Calculated properties

formula & space group & method & result \\
\hline
In2PSb & R3m & SevenNet-0 (machine-learned potential) & bulk modulus 38 GPa \\
VSnSe4 & P2/m & r2SCAN & density of states within about 0.4 eV of the Fermi level 0.518 states/eV per atom; spin polarisation near the Fermi level 51.27 %; largest spin moment on one atom 1.398 μB \\